First-principles data

Q: What does r²SCAN give for Sc₂GeO₄ (Fd3̄m, #227)?
A: The mean electron mass is 1.02 m_e.

Q: What does PET-OMat-S (machine-learned potential) give for intermetallic Ca₂MgRh₂ (Immm, #71) (remark: without LO-TO splitting)?
A: The top optical phonon is 296 cm-1.

Task: estimate the GGA-PBEsol result for intermetallic TiMn₂Pt (P4/mmm, #123) (moments alternating up-down-up-down).
Answer: mean distance to the nearest neighbour 2.649 Å

Q: What does r²SCAN give for AlB₂N₂P (P3m1, #156) (pressure: 4 GPa)?
A: The volume is 9.3 Å³/atom.